{"formula": "ordered Mg0.125Zn0.875Se", "sg": "F-43m, no. 216", "case": "Au on the Zn site, an ordered alloy, on the 4b site with 4 Se neighbours at a mean 2.47 Å", "xc": "DD-RSH-CAM", "closest gold–selenium distance, charge state +1 [Å]": 2.52, "off-center displacement of Au (charge state +1) [Å]": 0.11, "closest gold–selenium distance, charge state 0 [Å]": 2.54, "off-center displacement of Au (charge state 0) [Å]": 0.06, "closest gold–selenium distance, charge state -1 [Å]": 2.53, "off-center displacement of Au (charge state -1) [Å]": 0.10}